DFT results

* amorphous oxide with a metal composition of In:Ga:Zn = 4:1:1, In atom (with a share of the trapped electrons; neighbours O at 2.08, 2.18, 2.21 and 2.23 Å; nearest metal In at 2.99 Å; 1.88 Å from the defect) at an O vacancy with one H 4.0 Å away (charge -1; as H on metal; the missing O was bonded to 4 In; the metals nearest to the vacant site are In at 1.7 Å, In at 1.9 Å, In at 2.0 Å, Zn at 3.7 Å and Ga at 3.8 Å): LAK ΔSCF on r2SCAN geometries (remark: not checked against measurements; a learned potential made the glass; metals trap two of the electrons, and in HSE06 such forms are almost never as stable as charge +1; without the cell's charged background, about 0.2 eV higher per unit of positive charge) In 3d core-level binding energy shift relative to the In average in the defect-free film 0.06 eV